First-principles data

B20 MnSi (P213)
functional: LDA (VWN)
electronic DOS in a window of about ±0.2 eV centered on the Fermi energy: 0.788 states/eV per atom
spin polarization around the Fermi energy: -32.76 %
maximum local spin moment: 0.953 μB
experiment: ordered moment = 0.4 μB (B20, for Mn, approximate, low-temperature helical phase)

Pb4Sn2S3Se3 (Cm), -1.5% biaxial strain in the (100) plane
functional: r²SCANh+SOC
computed E_g: 0.38 eV